Computed values

[rev-vdW-DF2] α-cristobalite SiO2(101) slab bearing 4.9 single silanols (≡Si-OH) per square nanometer of surface, band of the bend of OH bonded to Si (mixed with the Si-O stretch of OH bonded to Si; the higher in wavenumber of 2 such; one mode per cell) at the reacting site before the step O-HfCl3* + NH3 → O-HfCl2(NH2)* + HCl (earlier: HfCl4 binds at O-H and loses Cl as HCl), 1.6 nm² per periodic cell (remark: not checked against measurements): infrared intensity (per cell, field normal to the surface) = 63 km/mol
[rev-vdW-DF2] hydroxylated monoclinic HfO2(001), with 7.6 bridging OH per nm², band of the bend of OH bonded to two Hf (the higher in wavenumber of 2 such; one mode per cell) at the reacting site before the step O-H* + O-MoO2Cl* → (O)2MoO2* + HCl (earlier: MoO2Cl2 binds at O-H and loses Cl as HCl), 1.1 nm² cell (remark: not checked against measurements): infrared intensity (per cell, field normal to the surface) = 0.1 km/mol